Calculated properties

Compound & System & Functional & Remark & Result \\
\hline
reaction 31 Ni(tmeda)Cl2(g) + 12 SiCl4(g) + 55 H2(g) → Ni31Si12(s) + 31 tmeda(g) + 110 HCl(g) & tmeda: tetramethylethylenediamine & ωB97M(2) with measured sublimation enthalpies and rev-vdW-DF2's formation energy of the solid & the same calculation in ωB97M-V missed its lab check & reaction enthalpy ΔH at T = 298 K 59.47 eV \\
Hf0.5Zr0.5O2:Gd (Pca2₁, 6.25% cation-site substitution, 1.56% of O sites vacant for charge balance) & (111) film, -1% biaxial strain, one Hf15Zr15Gd2O63 SQS & r²SCAN+rVV10 & - & mean Bader charge on Gd atoms 2.19 e; mean Bader charge on Hf atoms 2.73 e; mean Bader charge on Zr atoms 2.68 e; mean Bader charge on O atoms -1.36 e \\